1. orthorhombic GaCl2 [Pnna, orthorhombic]: HSE06@PBE computed band gap Eg 4.58 eV